DFT results

When C trapped at a vacancy in Os (P63/mmc) (vacancies in equilibrium, under 1 bar each of CH4 and H2, if no compound forms) is calculated with RPBE on rescaled r²SCAN geometries (remark: not checked against measurements), the log10 of the carbon solubility (atoms per host atom) at 100 °C is -67.2, the log10 of the carbon solubility (atoms per host atom) at 400 °C is -34.5 and the log10 of the carbon solubility (atoms per host atom) at 800 °C is -19.2.
When interstitial C (C_i) in vanadium nitride (V2N) (P-31m) (under 1 bar each of CH4 and H2, if no compound forms) is calculated with RPBE on rescaled r²SCAN geometries (remark: not checked against measurements; the lowest interstitial has a host atom off its site, which may take a high barrier to reach; in the undisturbed crystal it would dissolve less, bind to vacancies more strongly and perhaps move faster), the log10 of the carbon solubility (atoms per host atom) at 100 °C is -9.2 and the log10 of the carbon solubility (atoms per host atom) at 400 °C is -2.8.
When C at a vacancy trap site in Re (P63/mmc) (vacancies in equilibrium, under 1 bar each of CH4 and H2, if no compound forms) is calculated with RPBE on rescaled r²SCAN geometries (remark: not checked against measurements), the log10 of the carbon solubility (atoms per host atom) at 100 °C is -45.3, the log10 of the carbon solubility (atoms per host atom) at 400 °C is -22.5 and the log10 of the carbon solubility (atoms per host atom) at 800 °C is -11.6.
We ran RPBE on rescaled r²SCAN geometries on interstitial C in NiSi2 (Fm-3m) (under 1 bar each of CH4 and H2, if no compound forms) (remark: not checked against measurements) and found that its log10 of the carbon solubility (atoms per host atom) at 100 °C is -51.5, its log10 of the carbon solubility (atoms per host atom) at 400 °C is -25.9 and its log10 of the carbon solubility (atoms per host atom) at 800 °C is -13.8.